orthorhombic TiLa2O5 by r2SCAN meta-GGA => calculated least direct gap 4.00 eV
Cr2CaS4 (space group #62) by HSE06 hybrid DFT => calculated least direct gap 2.11 eV